First-principles data

According to HSE06, the Li_Al defect in luzonite Ga3AlAs4 (ordered alloy, elemental reference states for all atomic chemical potentials) (remark: not checked against measurements) has a defect formation energy at mid-gap of 1.26 eV, a most stable charge state with the Fermi level at midgap of -2 e and a formation energy E_f of the defect with charge -2 for a Fermi level at the top of the valence band of 2.93 eV.

According to rev-vdW-DF2 with HSE06 band edges, the Mn_Ta defect in orthorhombic tantalum(V) nitride (8f Wyckoff site, 6 N neighbours at a mean 2.09 Å, elemental reservoirs) (remark: a lower state may be missing; not checked against measurements) has a defect formation energy at mid-gap of 3.60 eV and a most stable charge state with the Fermi level at midgap of -1 e.

At the r2SCAN with HSE06 band edges level, Sr on Li's site in ferroelectric LiTaO3 in R3c (with the pure elements as reservoirs) (remark: not checked against measurements) shows a defect formation energy at mid-gap of -1.35 eV and a most stable charge state with the Fermi level at midgap of 1 e.

At the HSE06 level, Cr on Dy's site in Dy2O3 in Ia-3 (on the 8a site with 6 O neighbours at a mean 2.28 Å, with the pure elements as reservoirs) (remark: a hybrid suits this metal reservoir poorly; the guest's 4f shell is frozen; not checked against measurements) shows a defect formation energy at mid-gap of 3.88 eV, a most stable charge state with the Fermi level at midgap of 0.00 e, a formation energy E_f of the defect with charge +2 for a Fermi level at the top of the valence band of 1.95 eV, a formation energy E_f of the defect with charge +1 for a Fermi level at the top of the valence band of 2.44 eV, a formation energy E_f of the defect with charge 0 for a Fermi level at the top of the valence band of 3.88 eV and a formation energy E_f of the defect with charge -1 for a Fermi level at the top of the valence band of 8.30 eV.

According to HSE06, the Sn_P defect in InAl3P4 in P-43m (ordered alloy, elemental reference states for all atomic chemical potentials) (remark: not checked against measurements) has a defect formation energy at mid-gap of 2.98 eV, a most stable charge state with the Fermi level at midgap of -1 e, a formation energy E_f of the defect with charge +2 for a Fermi level at the top of the valence band of 2.43 eV, a formation energy E_f of the defect with charge +1 for a Fermi level at the top of the valence band of 2.57 eV, a formation energy E_f of the defect with charge 0 for a Fermi level at the top of the valence band of 3.11 eV and a formation energy E_f of the defect with charge -1 for a Fermi level at the top of the valence band of 4.18 eV.

At the r2SCAN+rVV10 with HSE06 band edges level, the Zr_Ge defect in Ge4SeS3 in P-1 (ordered alloy, 2i site coordinated by 2 S and 1 Se, average bond length 2.48 Å, elemental reservoirs) (remark: not checked against measurements) shows a defect formation energy at mid-gap of -1.85 eV and a most stable charge state with the Fermi level at midgap of 1 e.

According to HSE06, Au on B's site in Al7BN8 in Cm (an ordered alloy, with the pure elements as reservoirs) (remark: not checked against measurements) has a defect formation energy at mid-gap of 4.12 eV, a most stable charge state with the Fermi level at midgap of -2 e, a formation energy E_f of the defect with charge -1 for a Fermi level at the top of the valence band of 6.87 eV and a formation energy E_f of the defect with charge -2 for a Fermi level at the top of the valence band of 9.16 eV.

According to r2SCAN+rVV10 with HSE06 band edges, the Na_Cd defect in Mg3CdTe4 in P-43m (ordered alloy, elemental reference states for all atomic chemical potentials) (remark: not checked against measurements) has a defect formation energy at mid-gap of -0.18 eV and a most stable charge state with the Fermi level at midgap of -1 e.

According to r2SCAN with HSE06 band edges, the Sb_Ba defect in rhombohedral barium titanate in R3m (using elemental reference phases for the atomic chemical potentials) (remark: not checked against measurements) has a defect formation energy at mid-gap of 4.43 eV and a most stable charge state with the Fermi level at midgap of 1 e.

At the HSE06 level, interstitial K in zinc-blende CdTe in F-43m (with the pure elements as reservoirs) (remark: a lower state may be missing; not checked against measurements) shows a defect formation energy at mid-gap of -0.31 eV, a most stable charge state with the Fermi level at midgap of 1 e and a formation energy E_f of the defect with charge +1 for a Fermi level at the top of the valence band of -1.10 eV.

At the rev-vdW-DF2 with HSE06 band edges level, Cl on S's site in stibnite Sb2S3 in Pnma (on the 4c site with 3 Sb neighbours at a mean 2.75 Å, with the pure elements as reservoirs) (remark: not checked against measurements) shows a defect formation energy at mid-gap of -0.87 eV and a most stable charge state with the Fermi level at midgap of 1 e.

According to rev-vdW-DF2 with HSE06 band edges, the As_Al defect in InAlP2 in P-4m2 (using elemental reference phases for the atomic chemical potentials) (remark: not checked against measurements) has a defect formation energy at mid-gap of 2.76 eV and a most stable charge state with the Fermi level at midgap of 0.00 e.

According to rev-vdW-DF2 with HSE06 band edges, the Au_i defect in cristobalite-like germanium diselenide in I-42d (using elemental reference phases for the atomic chemical potentials) (remark: a lower state may be missing; not checked against measurements) has a defect formation energy at mid-gap of 0.63 eV and a most stable charge state with the Fermi level at midgap of 1 e.

According to HSE06, the Ba_In defect in InN (indium nitride) (using elemental reference phases for the atomic chemical potentials) (remark: an unsure finite-size correction; not checked against measurements) has a defect formation energy at mid-gap of 1.49 eV, a most stable charge state with the Fermi level at midgap of 0.00 e, a formation energy E_f of the defect with charge 0 for a Fermi level at the top of the valence band of 1.49 eV and a formation energy E_f of the defect with charge -1 for a Fermi level at the top of the valence band of 2.08 eV.

At the r2SCAN with HSE06 band edges level, the Ca_Si defect in Si2CN4 (silicon carbodiimide nitride) in Aea2 (using elemental reference phases for the atomic chemical potentials) (remark: not converged with the cell's size; not checked against measurements) shows a defect formation energy at mid-gap of 1.95 eV and a most stable charge state with the Fermi level at midgap of -2 e.

According to r2SCAN with HSE06 band edges, the Mn_Ge defect in rutile germanium dioxide (using elemental reference phases for the atomic chemical potentials) (remark: not checked against measurements) has a defect formation energy at mid-gap of -0.70 eV and a most stable charge state with the Fermi level at midgap of 0.00 e.

According to HSE06, Er incorporated on the B sublattice in c-boron arsenide (with the pure elements as reservoirs) (remark: the guest's 4f shell is frozen; not checked against measurements) has a defect formation energy at mid-gap of 3.94 eV, a most stable charge state with the Fermi level at midgap of 0.00 e, a formation energy E_f of the defect with charge +2 for a Fermi level at the top of the valence band of 3.14 eV and a formation energy E_f of the defect with charge 0 for a Fermi level at the top of the valence band of 3.94 eV.

At the rev-vdW-DF2 with HSE06 band edges level, Rh on Nb's site in B-Nb2O5 in C2/c (with the pure elements as reservoirs) (remark: not checked against measurements) shows a defect formation energy at mid-gap of 8.33 eV and a most stable charge state with the Fermi level at midgap of -1 e.

At the rev-vdW-DF2 with HSE06 band edges level, the Ag_i defect in Al2SbAs in P-4m2 (ordered alloy, elemental reference states for all atomic chemical potentials) (remark: a lower state may be missing; not checked against measurements) shows a defect formation energy at mid-gap of 1.21 eV and a most stable charge state with the Fermi level at midgap of 1 e.

At the rev-vdW-DF2 with HSE06 band edges level, interstitial Pt in cubic SrTiO3 in Pm-3m (with the pure elements as reservoirs) (remark: a lower state may be missing; not checked against measurements) shows a defect formation energy at mid-gap of 3.49 eV and a most stable charge state with the Fermi level at midgap of 2 e.

At the r2SCAN+rVV10 with HSE06 band edges level, the Mn_i defect in alpha-tin monoxide (using elemental reference phases for the atomic chemical potentials) (remark: an unsure finite-size correction; a lower state may be missing; not checked against measurements) shows a defect formation energy at mid-gap of 1.72 eV and a most stable charge state with the Fermi level at midgap of 1 e.

According to HSE06, Hf on Zn's site in zinc-blende ZnS in F-43m (with the pure elements as reservoirs) (remark: a hybrid suits this metal reservoir poorly; not checked against measurements) has a defect formation energy at mid-gap of 0.14 eV, a most stable charge state with the Fermi level at midgap of 2 e, a formation energy E_f of the defect with charge +2 for a Fermi level at the top of the valence band of -3.23 eV, a formation energy E_f of the defect with charge +1 for a Fermi level at the top of the valence band of -1.09 eV and a formation energy E_f of the defect with charge 0 for a Fermi level at the top of the valence band of 2.00 eV.

According to rev-vdW-DF2 with HSE06 band edges, the Pt_Sb defect in orthorhombic antimony selenide in Pnma (4c site, 6 selenium neighbours, average distance 2.95 Å, chemical potentials fixed at the pure-element values) (remark: not checked against measurements) has a defect formation energy at mid-gap of 0.68 eV and a most stable charge state with the Fermi level at midgap of -1 e.

According to rev-vdW-DF2 with HSE06 band edges, the Re_Cd defect in zinc-blende cadmium sulfide in F-43m (using elemental reference phases for the atomic chemical potentials) (remark: not checked against measurements) has a defect formation energy at mid-gap of 3.20 eV and a most stable charge state with the Fermi level at midgap of 1 e.